First-principles data

Pt<sub>2</sub>Te<sub>3</sub> (C2/m), Zn substituting for Pt (Zn<sub>Pt</sub>) (next to 6 Te), 1 out of 12 | r²SCAN+D3(BJ)-ATM | density of states within about 0.4 eV of the Fermi energy: 0.368 states/eV per atom
InSb<sub>3</sub>SeTe<sub>5</sub> (R3m), neutral Se-on-Te antisite defect (Se<sub>Te</sub>) (site 4 of 5), 40-atom host supercell | HSE06+D3(BJ) | density of states within about 0.4 eV of the Fermi energy: 0.061 states/eV per atom
Sc<sub>6</sub>SbAs<sub>3</sub>S<sub>2</sub> (P-1), W substituting for Sc (W<sub>Sc</sub>) (next to 3 As, 2 S and 1 Sb), 1 out of 18 | BEEF-vdW | density of states within about 0.4 eV of the Fermi energy: 0.369 states/eV per atom
Zr2PdPt3Si4 (C222) | DFT-LDA | density of states within about 0.4 eV of the Fermi energy: 0.552 states/eV per atom